Computed values

LiLa2FeO6 (R-3) / r²SCAN+U / theoretical density: 6.43 g/cc / decomposition energy ΔEd (compound minus competing phases): -28 meV per atom